TbN(100) with a Cr3Si(100) overlayer
functional: r2SCAN+rVV10 with HSE06 band edges
remark: this method failed a lab check: a barrier's change between two metals on one substrate; 4f levels left out
n-type SBH: -0.198 eV
p-type SBH: 0.927 eV